compound & case & method & remark & result \\
\hline
GaEt3 adsorbed on Ru(0001), with a quarter layer of O in hcp hollows (2×2) & coverage 0.99 per nm², intact & r²SCAN+rVV10 & at best metastable, as a reacted form is lower in r2SCAN+rVV10 & deformation energy of the substrate 0.07 eV; adsorbate distortion energy 0.34 eV; interaction energy between the deformed adsorbate and the deformed surface -2.47 eV; E_ads,nl (nonlocal dispersion part of the adsorption energy) -0.89 eV \\
HfF4/Si(100)-(2×1)-Cl (one Cl bonded to each dimer atom) & non-dissociative adsorption, θ = 0.85 nm⁻² & r²SCAN+rVV10 & at best metastable, as a reacted form is lower in r2SCAN+rVV10 & deformation energy of the substrate 0.16 eV; adsorbate distortion energy 0.26 eV; interaction energy between the deformed adsorbate and the deformed surface -1.03 eV; E_ads,nl (nonlocal dispersion part of the adsorption energy) -0.32 eV; ΔZPE of adsorption 0.02 eV; highest normal-mode wavenumber of the adsorbate in the harmonic approximation 672 cm⁻¹ \\
EtOH adsorbed on amorphous SiO2 with 2.1 OSiMe3 and 2.1 OH per nm² & coverage 0.69 per nm², intact & r²SCAN+rVV10 & distant slab atoms move, so it may depend on the cell's size; one small patch, and a learned potential made the glass; the surface is metastable, as it has a lower form & deformation energy of the substrate 0.19 eV; adsorbate distortion energy 0.02 eV; interaction energy between the deformed adsorbate and the deformed surface -1.03 eV; E_ads,nl (nonlocal dispersion part of the adsorption energy) -0.26 eV \\
NH2 adsorbed on bare Si0.5Ge0.5(100), with buckled dimers (p(2×2)) & coverage 0.82 per nm², intact & r²SCAN+rVV10 & one random arrangement of the alloy & deformation energy of the substrate 0.71 eV; adsorbate distortion energy 0.06 eV; interaction energy between the deformed adsorbate and the deformed surface -4.35 eV; E_ads,nl (nonlocal dispersion part of the adsorption energy) -0.09 eV; ΔZPE of adsorption 0.17 eV; highest normal-mode wavenumber of the adsorbate in the harmonic approximation 3636 cm⁻¹ \\
Pt(MeCp)Me3 adsorbed on fluorinated α-Al2O3(0001), with 15.3 bridging F per nm² & non-dissociative adsorption, θ = 0.73 nm⁻² & r²SCAN+rVV10 & - & deformation energy of the substrate 0.00 eV; adsorbate distortion energy 0.02 eV; interaction energy between the deformed adsorbate and the deformed surface -0.48 eV; E_ads,nl (nonlocal dispersion part of the adsorption energy) -0.41 eV \\
WF6 adsorbate on a hydroxylated monoclinic HfO2(-111) surface with terminal and bridging OH coverages of 2.3 and 2.3 per nm², respectively & non-dissociative adsorption, θ = 0.76 nm⁻² & r²SCAN+rVV10 & - & deformation energy of the substrate 3.01 eV; adsorbate distortion energy 5.58 eV; interaction energy between the deformed adsorbate and the deformed surface -11.33 eV; E_ads,nl (nonlocal dispersion part of the adsorption energy) -0.56 eV \\
TiCl4 adsorbed on bare Mo(110) & coverage 0.89 per nm², intact & r²SCAN+rVV10 & partly dissociated, with a bond stretched by over 18%; at best metastable, as a reacted form is lower in r2SCAN+rVV10 & deformation energy of the substrate 0.34 eV; adsorbate distortion energy 3.93 eV; interaction energy between the deformed adsorbate and the deformed surface -8.23 eV; E_ads,nl (nonlocal dispersion part of the adsorption energy) -0.77 eV; ΔZPE of adsorption 0.00 eV; highest normal-mode wavenumber of the adsorbate in the harmonic approximation 338 cm⁻¹ \\
adsorbed aniline on the bare (111) surface of copper & non-dissociative adsorption, θ = 1.14 nm⁻² & r²SCAN+rVV10 & - & deformation energy of the substrate 0.06 eV; adsorbate distortion energy 0.02 eV; interaction energy between the deformed adsorbate and the deformed surface -1.25 eV; E_ads,nl (nonlocal dispersion part of the adsorption energy) -0.60 eV \\
ZrCl4 adsorption on GaN(0001) covered by NH2 on 0.75 and NH3 on 0.25 of the top Ga atoms & non-dissociative adsorption, θ = 0.95 nm⁻² & r²SCAN+rVV10 & the slab has an unscreened polarization field & deformation energy of the substrate 2.45 eV; adsorbate distortion energy 3.24 eV; interaction energy between the deformed adsorbate and the deformed surface -7.38 eV; E_ads,nl (nonlocal dispersion part of the adsorption energy) -0.57 eV; ΔZPE of adsorption 0.03 eV; highest normal-mode wavenumber of the adsorbate in the harmonic approximation 313 cm⁻¹ \\
TiCl4 adsorbed on diamond(100)-(2×1), with one H on each dimer atom & coverage 0.99 per nm², intact & r²SCAN+rVV10 & the gap nearly closes, so it's sensitive to the cell and method & deformation energy of the substrate 0.00 eV; adsorbate distortion energy 0.00 eV; interaction energy between the deformed adsorbate and the deformed surface -0.38 eV; E_ads,nl (nonlocal dispersion part of the adsorption energy) -0.31 eV; ΔZPE of adsorption 0.01 eV; highest normal-mode wavenumber of the adsorbate in the harmonic approximation 504 cm⁻¹ \\
tBuNH2 adsorbed on β-Si3N4(0001) with 6.0 NH2 and 6.0 NH per nm² & non-dissociative adsorption, θ = 0.67 nm⁻² & r²SCAN+rVV10 & - & deformation energy of the substrate 0.24 eV; adsorbate distortion energy 0.01 eV; interaction energy between the deformed adsorbate and the deformed surface -0.76 eV; E_ads,nl (nonlocal dispersion part of the adsorption energy) -0.30 eV \\
SOCl2 adsorbed on hydroxylated anatase TiO2(001), with 4.7 terminal OH per nm² & coverage 0.78 per nm², intact & r²SCAN+rVV10 & the real surface's reconstruction is left out & deformation energy of the substrate 0.02 eV; adsorbate distortion energy 0.01 eV; interaction energy between the deformed adsorbate and the deformed surface -0.60 eV; E_ads,nl (nonlocal dispersion part of the adsorption energy) -0.28 eV; ΔZPE of adsorption 0.02 eV; highest normal-mode wavenumber of the adsorbate in the harmonic approximation 1222 cm⁻¹ \\